* Zr3CoPtNiAl3 (P3, No. 143): r2SCAN meta-GGA lattice constant a 7.058 Å, lattice constant c 3.411 Å